DFT results

crystal & system & theory & remark & result \\
\hline
a free-standing (100) film of 8 cation layers cut from tetragonal (P42/nmc) Hf0.5Zr0.5O2 & indexed on a 3.6 × 3.6 × 5.2 Å cell, Hf and Zr in alternate planes, with 1 × (3 O replaced by 2 N) on each face per 37 Å² cell & r²SCAN+rVV10 & not checked against measurements; it may have no barrier to the lower form; only metastable & bond length averaged over cation layer 1 counting inward from the surface with the higher vacuum level E_vac 2.057 angstrom; bond length averaged over cation layer 2 counting inward from the surface with the higher vacuum level E_vac 2.127 angstrom; bond length averaged over cation layer 3 counting inward from the surface with the higher vacuum level E_vac 2.183 angstrom; bond length averaged over cation layer 4 counting inward from the surface with the higher vacuum level E_vac 2.136 angstrom; bond length averaged over cation layer 5 counting inward from the surface with the higher vacuum level E_vac 2.143 angstrom; bond length averaged over cation layer 6 counting inward from the surface with the higher vacuum level E_vac 2.167 angstrom \\
a free-standing (010) film of 6 cation layers cut from brookite (Pbca) TiO2 & indexed on a 9.2 × 5.4 × 5.1 Å cell, with 5 H2O taken up on each face per 47 Å² cell & r²SCAN+rVV10 & not checked against measurements & average bond length in cation layer 1 from the surface (averaged over both surfaces) 1.939 angstrom; average bond length in cation layer 2 from the surface (averaged over both surfaces) 1.944 angstrom; average bond length in cation layer 3 from the surface (averaged over both surfaces) 1.943 angstrom \\
Pbcn SnO₂ (001) slab model (α-PbO₂ prototype, 3 cation layers, no substrate) & indexed with a = 4.7 Å, b = 5.7 Å, c = 5.2 Å, no adsorbates & r²SCAN+rVV10 & not checked against measurements & average bond length in cation layer 1 from the surface (averaged over both surfaces) 2.045 angstrom; average bond length in cation layer 2 from the surface (averaged over both surfaces) 2.052 angstrom \\
free-standing fluorite-type CeO₂ (Fm-3m) nanosheet with (111) faces and 5 cation layers & NH₃ coverage of 3 per 51 Å² on each side & r²SCAN+rVV10 & not checked against measurements & average bond length in cation layer 1 from the surface (averaged over both surfaces) 2.356 angstrom; average bond length in cation layer 2 from the surface (averaged over both surfaces) 2.349 angstrom; average bond length in cation layer 3 from the surface (averaged over both surfaces) 2.350 angstrom \\